Calculated properties

According to HSE06 with spin-orbit coupling, tetragonal InCa3SbO7 (space group I4mm) has a valley splitting at the valence band maximum (HSE06) of 0.000 meV.
According to HSE06 with spin-orbit coupling, tetragonal GaBa3SbO7 (space group I4mm) has a valley splitting at the valence band maximum (HSE06) of 0.000 meV.